First-principles data

formula	space group	system	experimental value	functional	result
IrLaCa2Sr	P4/mmm	neutral Ca vacancy (site 2 of 2), 30-atom host supercell	-	DFT (r2SCAN)	DOS within ~0.4 eV of E_F 0.755 states/eV per atom
YLa17Mg9	I4mm	-	-	DFT (PBEsol)	DOS within ~0.4 eV of E_F 1.193 states/eV per atom
SnCoGe	F-43m	As substituting for Ge, 1 in 8	-	HISS	DOS within ~0.4 eV of E_F 0.324 states/eV per atom
Rh2CoAl4	P4/mmm	neutral Co-on-Rh antisite (site 2 of 2), 28-atom cell	-	MS2	DOS within ~0.4 eV of E_F 0.439 states/eV per atom
In6Pt4Ba	P-6m2	neutral In vacancy (12-fold site), 33-atom host supercell	-	r2SCAN+SOC	DOS within ~0.4 eV of E_F 0.386 states/eV per atom
Mn3Ge	P6_3/mmc	-	ordered moment 2 μB (hexagonal, for Mn, neutron diffraction)	DFT (LDA)	DOS within ~0.4 eV of E_F 1.297 states/eV per atom; spin polarization around the Fermi energy 39.93 %; maximum local spin moment 1.213 μB
SrInB2O6	R-3	Cd substituting for In, 1 in 4	-	vdW-DF-C09	DOS within ~0.4 eV of E_F 0.469 states/eV per atom
GaPd4La	Cmmm	Pb replacing Ga, 1-in-6 replacement	-	hybrid DFT (HSE06)	DOS within ~0.4 eV of E_F 0.292 states/eV per atom